Calculated properties

r2SCAN run on CsRbPb2F6 in Pm (remark: without LO-TO splitting) finished: highest optical phonon frequency at Γ = 444 cm^-1
r2SCAN+D3(BJ) run on HfTiSe2Te2 in Pm (remark: without LO-TO splitting) finished: highest optical phonon frequency at Γ = 271 cm^-1
PBEsol run on TiHfZn4 in F-43m (remark: without LO-TO splitting) finished: highest optical phonon frequency at Γ = 308 cm^-1
PBEsol run on V3Cu in Cmmm (remark: without LO-TO splitting) finished: highest optical phonon frequency at Γ = 284 cm^-1
PBEsol run on ZrIrCu in Cmcm (remark: without LO-TO splitting) finished: highest optical phonon frequency at Γ = 237 cm^-1
r2SCAN run on RbGe in P-62m (remark: without LO-TO splitting) finished: highest optical phonon frequency at Γ = 363 cm^-1
HSE06 run on LiScSTe in P3m1 (remark: without LO-TO splitting) finished: highest optical phonon frequency at Γ = 392 cm^-1
r2SCAN run on SrMg2Si2O7 in Imm2 (remark: without LO-TO splitting) finished: highest optical phonon frequency at Γ = 885 cm^-1